Computed values

| crystal | system | theory | remark | co-adsorption energy of both molecules before reaction (negative if bound) [eV] | reaction energy (from the separated reactants to the adsorbed products, before desorption) [eV] |
|---|---|---|---|---|---|
| α-cristobalite SiO2(101) surface with 4.9 single silanol groups/nm² | reaction O-H* + SiCl4 + NH3 → O-SiCl3* + NH3·HCl (first ligand exchange), 1.63 nm² cell | rev-vdW-DF2//r2SCAN+rVV10 | not checked against measurements | -1.15 | -2.01 |